Computed values

HSE gives ordered Hf₀.₇₅Zr₀.₂₅O₂ (space group P1) (remark: doubtful: it includes the strain energy of another functional's geometry) an energy of mixing from HfO2 and ZrO2 in the P21/c structure of 0.716 meV/atom.

GGA-PBEsol predicts that ordered Hf₀.₂₅Zr₀.₇₅O₂ (space group P1) has an energy of mixing from HfO2 and ZrO2 in the P21/c structure of 0.661 meV/atom.

MACE-MPA-0 (machine-learned potential) predicts that ordered Hf₀.₅Zr₀.₅O₂ (space group Pc) has an energy of mixing from HfO2 and ZrO2 in the P21/c structure of 1.570 meV/atom.